DFT results

Formula  Space group  Case  Theory  Remark  Result
Ta4Nb2AsPC4  No. 8  -  DFT (LDA)  doubtful: it includes the strain energy of another functional's geometry  ΔH_mix relative to Ta2NbPC2 (Pm) and Ta2NbAsC2 (Pm) -1.134 meV atom⁻¹
WMo3  No. 166  -  DFT (LDA)  -  density of electronic states g(E) within roughly 0.2 eV on either side of the Fermi level 0.583 states/eV per atom; mean carrier speed at the Fermi energy 7.622 10⁵ m/s
CoWP  No. 62  (010) slab, 7.5 Å slab  DFT-PBE  -  ⟨dNN⟩ 2.293 angstrom; film thickness (nucleus to nucleus) 5.822 angstrom; shortest interatomic distance 2.207 angstrom
Mg4SeTe3  No. 8  -  PET-OMat-S (machine-learned potential)  -  volume per atom 32.5 Å³/atom
Ga3NAs2  P3m1  (11-20) surface, 7.5 Å film  DFT-PBEsol  -  surface formation energy 0.30 J/m²
Al3BN4  No. 36  neutral interstitial copper, calculated in a cell of 32 atoms  DFT (r2SCAN)  -  total spin moment ms of the cell 1 μ_B; maximum atom-resolved spin moment 0.064 μ_B
MgMnS2  No. 8  -  DFT-PBE  not the ground state  E_f -0.84 eV per atom
TiW2VO8  No. 8  -  DFT-PBEsol  -  volume per atom 12.0 Å³/atom
Ta3Fe  No. 225  -  DFT (r2SCAN)  -  density of electronic states g(E) within roughly 0.4 eV on either side of the Fermi level 0.777 states/eV per atom; polycrystalline shear modulus in the Voigt-Reuss-Hill approximation 68.61 GPa; isotropic Young's modulus in the Voigt–Reuss–Hill (VRH) scheme 186.2 GPa; Poisson's ratio νH in the Hill approximation 0.357; polycrystalline P-wave velocity 4.449 km s⁻¹; vt (polycrystal) 2.100 km s⁻¹
cobalt monosilicide  -  film, in (001) orientation,, approximately 9 Å thick  DFT (LDA)  -  theoretical VBM–CBM gap 0.00 eV
LaScNb2O8  No. 82  -  SevenNet-l3i5+D3(BJ) (machine-learned potential)  -  C11 210.4 GPa; C12 134.0 GPa; C13 85.87 GPa; C33 179.6 GPa; C44 22.53 GPa
zinc-blende gallium mononitride  -  (110) slab, 9.5 Å slab  Stillinger-Weber (force field)  -  surface formation energy 2.42 J/m²
Ga3Al3P2As4  P3m1  Sn substituting for Ga (site 1 of 3), 1 in 9  DFT-PBEsol  -  theoretical widest DOS gap near the Fermi level EF 0.812 eV; theoretical E_gap (HOMO-LUMO) 0.000 eV
diamond-cubic Ge  Fd-3m  -  DFT-PBEsol  -  density of electronic states g(E) within roughly 0.4 eV on either side of the Fermi level 0.042 states/eV per atom
TiTaCo2Si2  No. 31  -  MACE-MPA-0 (machine-learned potential)  -  lowest optical-branch frequency at the BZ center (negative for an imaginary mode) 115.0 1/cm
HfZrN2  No. 187  neutral vacant nitrogen site, calculated in a cell of 36 atoms  DFT-PBE  -  density of electronic states g(E) within roughly 0.4 eV on either side of the Fermi level 0.288 states/eV per atom